- TiHf3Te8, 2D sheet: DFT-r2SCAN work function φ 4.89 eV
- GaCo3Mg2, (10-10)-oriented film, roughly 8 angstroms thick, using the ordered phase's crystallographic axes, outermost cobalt atoms replaced by copper: DFT-r2SCAN (remark: doubtful) work function φ 3.97 eV
- PtNb2S4Se2 (space group C2/m), sheet, 2 layers: DFT-PBEsol work function φ 5.36 eV
- IrTi, (010)-oriented film, t_film ≈ 8 Å, surface ∥ parent {110}_tet, Pt replacing the outermost Ir: MS-PBEl work function φ 4.24 eV
- Cu2Pt3Mo (space group P4/mmm), (101)-oriented surface, film thickness 10.7 Å: r2SCAN+SOC work function φ 5.05 eV
- AgNbZr2, (110)-oriented film, thickness ≈ 7 Å, Cd substituted for the outermost Ag: DFT-r2SCAN work function φ 4.27 eV
- V11Fe (space group Immm), (001) surface, 6.2 Å film: r2SCAN+rVV10 work function φ 4.98 eV
- Ir8Co (space group I4/mmm), (110) surface, 11.4 Å film: DFT-r2SCAN work function φ 5.60 eV
- BiRhSr (space group P2_1/m), (010)-oriented surface, film thickness 6.8 Å: DFT-HSE06 work function φ 3.33 eV
- Np2Se5 (space group P4_2/nmc), (001)-oriented surface, film thickness 5.2 Å: rVV10 (remark: doubtful) work function φ 4.51 eV
- Sn3S4Se2, P_Se defect in a sheet, with 25% phosphorus: DFT-r2SCAN (remark: doubtful) work function φ 6.49 eV
- ZnYPS, As_S defect in a sheet, on 1 of 8 sublattice sites: DFT (LDA) (remark: doubtful) work function φ 6.33 eV
- BiGaTe2 (space group R-3m), (10-10)-oriented surface, film thickness 3.8 Å: DFT-PBEsol (remark: doubtful) work function φ 4.84 eV
- BiHfMg, (100)-oriented film, t_film ≈ 11 Å, surface ∥ parent {110}_tet, Hg replacing the outermost Mg: DFT-r2SCAN work function φ 4.14 eV
- Ag4Zr, (110)-oriented film, thickness ≈ 14 Å, indexed as {210} in the underlying cubic cell: DFT (LDA) work function φ 4.83 eV
- CoZr2Ge (space group P2_1/m), (001)-oriented surface, film thickness 13.7 Å: DFT-PBEsol work function φ 2.99 eV